MnNi6As [Fm-3m] by DFT-r2SCAN => formation energy -0.14 eV/atom
Cu$_3$Ag [P4/nmm] by DFT-r2SCAN => B$_0$ 140 GPa